First-principles data

With r2SCAN on HSE06 geometries, we obtain for the B_Ga–V_Ga center in wurtzite GaN (#186) (charge 0, spin 3/2, about C1 symmetry, nucleus: N with 1 B at 1.60 Å and 2 Ga at 1.99 to 2.00 Å, with the most spin) a CQ(¹⁴N) of 3.39 MHz and a spin-up minus spin-down electron count in the atom's Voronoi cell of 0.803 electrons. With optB88-vdW//rev-vdW-DF2, we obtain for Co(iPr-amd) adsorbed on Co/Si-terminated CoSi(100) (iPr-amd: N,N'-diisopropylacetamidinate) (remark: the same calculation in rev-vdW-DF2 missed its lab check) a formation energy ΔEf with respect to solid cobalt and gaseous CH₄, NH₃ and H₂ of 5.22 eV. With r2SCAN+rVV10//rev-vdW-DF2, we obtain for the reaction Ru(tmm)(CO)3* → Ru(CO)3* + tmm* on Ru(0001) precovered with 1.9 tmm per nm² (1.59 nm² cell, tmm: trimethylenemethane) (remark: the same calculation in rev-vdW-DF2 missed its lab check on clean surfaces' barriers; DFT didn't follow the whole path) a forward activation barrier from the adsorbed reactant of 1.27 eV and an apparent activation energy relative to the gas-phase reactant of -2.53 eV. Calculations on an isolated pair of neutral Ag and W atoms (lowest electronic state found, relative to the separate atoms) with scalar-relativistic PBE0 (remark: not checked against measurements) yield a potential energy of interaction with the atoms 0.4 Å apart of 7796.2 eV, a potential energy of interaction with the atoms 0.45 Å apart of 5382.9 eV, a potential energy of interaction with the atoms 0.5 Å apart of 3805.4 eV, a potential energy of interaction with the atoms 0.6 Å apart of 2053.7 eV, a potential energy of interaction with the atoms 0.7 Å apart of 1174.6 eV and a potential energy of interaction with the atoms 0.8 Å apart of 684.9 eV. With HSE06-D3(BJ)//r2SCAN+rVV10 with a CCSD(T) cluster correction, we obtain for the etch step (*Si)(*SiF)2SiF + H(g) → (*SiF)2SiHF + *Si• (H• breaking the Si-Si back bond) on slab of Si(110) whose top-layer atoms are each capped with one F (1.25 nm² surface cell) (remark: not checked against measurements) a ΔE (separated reactants → product) of -0.90 eV. Calculations on the etch step (*O)4Si + HF(g) + H2O(g) → (*O)3SiF + *OH + H2O(g) (HF breaking the Si-O back bond, with H2O as the proton's relay) on bare α-quartz SiO2(0001), closed by siloxane bridges (1.44 nm² cell) with HSE06-D3(BJ)//r2SCAN+rVV10 with a ωB97M-V cluster correction (remark: not checked against measurements) yield a coadsorption energy E_coads of both reactant molecules (negative = bound) of -0.76 eV. With PBE0-D3(BJ)//ωB97X-D3(BJ), we obtain for the gas-phase oxidative addition Rh(EtCp)(CO) + SiH4 → RhH(EtCp)(SiH3)(CO) (remark: the same calculation in ωB97M-V missed its lab check on transition metals' reaction enthalpies) a heat of reaction ΔH at 298 K of -210.7 kJ mol⁻¹. Calculations on the Sc_Hf–Hᵢ center in monoclinic HfO₂ (charge 0, C1 symmetry, local vibrational mode: the highest of 3, mainly a stretch of O-H) with DFT (r2SCAN) (remark: rough, as the stretch pulls hard on its neighbours) yield a harmonic vibrational wavenumber of 3351 1/cm, a harmonic frequency with the defect's H replaced by D of 2439 1/cm and an ω_harm (¹⁶O→¹⁸O, one O at 0.98 Å from defect H) of 3340 1/cm.